LuSc(BO3)2 (R-3) by r2SCAN => bulk modulus K 168 GPa